Computed values

## InGaZnO4 quenched into the amorphous state at 270 K ps⁻¹, In atom (bonded to 6 O; 3.33 Å from the defect) at an O vacancy holding one H (charge +1; as H on metal; the missing O was bonded to 1 In and 3 Zn; nearest metals Zn at 1.9 Å, Zn at 2.3 Å, In at 2.6 Å, Zn at 2.9 Å and Ga at 3.2 Å)
DFT-r2SCAN results
remark: not checked against measurements; a learned potential made the glass; includes a lasting rearrangement of the glass; without the cell's charged background, about 0.2 eV higher per unit of positive charge; with the core hole its sign may differ
initial-state indium 1s core-electron binding energy minus its mean value in the film without defects: -0.23 eV
initial-state chemical shift of the In 1s XPS binding energy from the same atom's defect-free value: -0.37 eV

## amorphous In-Ga-O with In:Ga = 3:1, In atom (bonded to 6 O; 2.62 Å from the defect) at interstitial H (charge -1; as a hydroxyl; nearest metals In at 2.6 Å, In at 2.6 Å, In at 2.6 Å, In at 2.8 Å and In at 3.1 Å)
DFT-r2SCAN results
remark: not checked against measurements; a learned potential made the glass; it may ionize in a larger cell; metals trap two of the electrons, and in HSE06 such forms are almost never as stable as charge +1; includes a lasting rearrangement of the glass; without the cell's charged background, about 0.2 eV higher per unit of positive charge; with the core hole its sign may differ
initial-state indium 1s core-electron binding energy minus its mean value in the film without defects: -0.51 eV
initial-state chemical shift of the In 1s XPS binding energy from the same atom's defect-free value: -0.30 eV

## amorphous In-Ga-Zn-O (In:Ga:Zn = 4:1:1), In atom (bonded to 5 O; 3.91 Å from the defect) at an O vacancy (charge 0; the missing O was bonded to 2 In and 2 Ga; nearest metals Ga at 1.5 Å, Ga at 1.7 Å, In at 2.3 Å, In at 2.4 Å and Ga at 3.4 Å)
DFT-r2SCAN results
remark: not checked against measurements; a learned potential made the glass; the structure isn't a minimum in HSE06; with the core hole its sign may differ
initial-state indium 1s core-electron binding energy minus its mean value in the film without defects: -0.10 eV
initial-state chemical shift of the In 1s XPS binding energy from the same atom's defect-free value: -0.08 eV

## amorphous In-Ga-Zn oxide (In:Ga:Zn = 10:1:1), In atom (bonded to 6 O; to 5 O without the defect; 2.13 Å from the defect) at an O vacancy (charge +2; the missing O was bonded to 2 In and 1 Zn; nearest metals In at 2.1 Å, Zn at 2.2 Å, In at 2.6 Å, In at 3.3 Å and In at 3.4 Å)
DFT-r2SCAN results
remark: not checked against measurements; a learned potential made the glass; without the cell's charged background, about 0.2 eV higher per unit of positive charge; with the core hole its sign may differ
initial-state indium 1s core-electron binding energy minus its mean value in the film without defects: 0.21 eV
initial-state chemical shift of the In 1s XPS binding energy from the same atom's defect-free value: 0.23 eV

## amorphous In-Ga-Zn-O (In:Ga:Zn = 5:1:3), In atom (neighbours O at 2.09, 2.18, 2.27, 2.28 and 2.40 Å; H at 1.78 Å; nearest metal Zn at 2.92 Å; 1.78 Å from the defect) at interstitial H (charge -1; as H on metal; nearest metals In at 1.8 Å, Zn at 1.9 Å, In at 2.7 Å, Zn at 2.8 Å and Zn at 3.6 Å)
DFT-r2SCAN results
remark: not checked against measurements; a learned potential made the glass; usually not the lowest form at this charge; without the cell's charged background, about 0.2 eV higher per unit of positive charge; with the core hole its sign may differ
initial-state indium 1s core-electron binding energy minus its mean value in the film without defects: -0.31 eV
initial-state chemical shift of the In 1s XPS binding energy from the same atom's defect-free value: -0.40 eV

## amorphous In-Ga-Zn-O (In:Ga:Zn = 4:2:3), In atom (bonded to 6 O; 3.97 Å from the defect) at an O vacancy holding two H (charge 0; as two H on metals; the missing O was bonded to 3 In and 1 Zn; nearest metals Zn at 2.1 Å, In at 2.2 Å, In at 2.3 Å, In at 2.5 Å and Zn at 3.1 Å)
DFT-r2SCAN results
remark: not checked against measurements; a learned potential made the glass; with the core hole its sign may differ
initial-state indium 1s core-electron binding energy minus its mean value in the film without defects: -0.13 eV
initial-state chemical shift of the In 1s XPS binding energy from the same atom's defect-free value: 0.07 eV

## am-In2O3, In atom (bonded to 5 O and 1 H; to 6 O without the defect; 1.97 Å from the defect) at an O vacancy holding two H (charge 0; as two H on metals; the missing O was bonded to 4 In; nearest metals In at 2.0 Å, In at 2.2 Å, In at 2.3 Å, In at 2.6 Å and In at 3.7 Å)
DFT-r2SCAN results
remark: not checked against measurements; a learned potential made the glass; with the core hole its sign may differ
initial-state indium 1s core-electron binding energy minus its mean value in the film without defects: 0.48 eV
initial-state chemical shift of the In 1s XPS binding energy from the same atom's defect-free value: 0.21 eV